Compound & Symmetry & System & Functional & Remark & Result \\
\hline
diamond cubic Si & Fd-3m & interstitial N next to interstitial O, net spin 0 μB at charge +1 and 1 μB at charge 0 & HISS & one charge is never the lowest (negative U); such values missed their lab check & lattice relaxation energy in charge state +1, starting from the relaxed structure of charge state 0 0.87 eV \\
alpha-quartz SiO$_{2}$ & P3$_{2}$21, No. 154 & nearest-neighbor Sn$_{Si}$–Ge$_{Si}$ pair, net spin 0 μB at charge 0 and 1 μB at charge -1 & HISS & the same atoms are lower as another defect; such values missed their lab check & lattice relaxation energy in charge state 0, starting from the relaxed structure of charge state -1 2.26 eV; lattice relaxation energy in charge state -1, starting from the relaxed structure of charge state 0 1.73 eV \\
wurtzite AlN & P63mc & Re on Al's site, net spin 1 μB at charge +1 and 0 μB at charge 0 & HSE06 hybrid DFT & such values missed their lab check & lattice relaxation energy in charge state +1, starting from the relaxed structure of charge state 0 0.72 eV; Huang-Rhys parameter for charge state +1, from the relaxed geometry of charge state 0 17; effective vibrational energy ħΩ of the charge +1 state along the +1/0 configuration coordinate 35 meV; lattice relaxation energy in charge state 0, starting from the relaxed structure of charge state +1 0.71 eV; Huang-Rhys parameter for charge state 0, from the relaxed geometry of charge state +1 16; effective vibrational energy ħΩ of the charge 0 state along the +1/0 configuration coordinate 35 meV \\
BN & F$\bar{4}$3m, No. 216 & C$_{N}$, net spin 1 μB at charge 0 and 0 μB at charge -1 & DD-r2SCAN & from an extrapolated curve; such values missed their lab check & lattice relaxation energy in charge state 0, starting from the relaxed structure of charge state -1 0.75 eV; Huang-Rhys parameter for charge state 0, from the relaxed geometry of charge state -1 6.5 \\
4H-SiC & P63mc & O on C's site next to interstitial H, on the quasi-cubic site of C, net spin 1 μB at charge 0 and 0 μB at charge -1, in a metastable form at charge 0 & HISS & from an extrapolated curve; such values missed their lab check & lattice relaxation energy in charge state -1, starting from the relaxed structure of charge state 0 1.32 eV \\